Computed values

Crystal & Space group & Case & Theory & Calculated band gap E$_{g}$ [eV] \\
\hline
trigonal CdHgZn$_{2}$Se$_{4}$ & P3m1 & 4 GPa & DD-r²SCANH & 1.48 \\